Crystal  Symmetry  Functional  Result
K$_3$TmSb$_2$O$_6$  #164  r2SCAN  VB1–VB2 splitting 0.57 eV
Mg$_4$AlSn  #123  r2SCAN  imaginary part of the interband dielectric function at 0.5 eV 24; imaginary part of the interband dielectric function at 0.75 eV 12; imaginary part of the interband dielectric function at 1 eV 4.9; imaginary part of the interband dielectric function at 1.25 eV 2.6; imaginary part of the interband dielectric function at 1.5 eV 2.4; imaginary part of the interband dielectric function at 2 eV 19